First-principles data

When an antiparallel bilayer of CdI2-type ZnBr2 on SnSe2 in AbC BaC stacking (sites lettered from the bottom, anions in capitals, strained to a common lattice) is calculated with optB86b-vdW (remark: not checked against measurements), the valence band maximum with respect to the top-surface vacuum level is -5.914 eV and the CBM energy referenced to the top-surface vacuum level is -5.266 eV.
When AgSbP2Se6 monolayer, CuInP2S6 structure type (P down, relaxed from a polar starting geometry) is calculated with HSE06 on r2SCAN+rVV10 geometries (remark: not checked against measurements; it has no polar well), the E_VBM − E_vac(top) at 0.50 of the way from Γ to M is -5.888 eV and the K-valley conduction band edge E_c relative to the vacuum level on the upper side is -3.834 eV.
We ran LDA on a SnSSe (S-Sn-Se from the bottom) on PtSe2 bilayer in AbC AbC stacking (anion positions in capital letters, lowest plane first, strained to remove the lattice mismatch) (remark: not checked against measurements; rough, as the gap is nearly or fully closed) and found that its valence band maximum with respect to the top-surface vacuum level is -5.277 eV and its CBM energy referenced to the top-surface vacuum level is -5.158 eV.
When parallel-stacked bilayer GaSe in the AbbA BccB configuration (+4% in-plane biaxial strain, sites labeled bottom to top, uppercase for anions and lowercase for cations) is calculated with rev-vdW-DF2 (remark: not checked against measurements), the valence band maximum with respect to the top-surface vacuum level is -5.575 eV and the CBM energy referenced to the top-surface vacuum level is -4.976 eV.
We ran HSE06 on r2SCAN+rVV10 geometries on a bilayer of MoSiGeN4 (N-Ge-N-Mo-N-Si-N from the bottom) on MoSi2N4 in AbBcBbA CaAbAaC stacking (anion positions in capital letters, lowest plane first, strained to remove the lattice mismatch) (remark: not checked against measurements) and found that its energy of the valence band top at the Gamma point measured from the vacuum level above is -5.274 eV, its VBM weight on layer 1 from the bottom is 98 %, its VBM weight on layer 2 from the bottom is 2 %, its K-valley conduction band edge E_c relative to the vacuum level on the upper side is -3.625 eV, its layer 1 contribution to the CBM (layers counted from the bottom) is 0.00 % and its layer 2 contribution to the CBM (layers counted from the bottom) is 100 %.
We ran rev-vdW-DF2 on a bilayer of H-MoSTe (S-Mo-Te from the bottom) on H-MoSTe (Te-Mo-S from the bottom) in AbA BaB stacking (stacking order: bottom → top, anions: uppercase) (remark: not checked against measurements) and found that its valence band maximum with respect to the top-surface vacuum level is -3.936 eV and its CBM energy referenced to the top-surface vacuum level is -3.604 eV.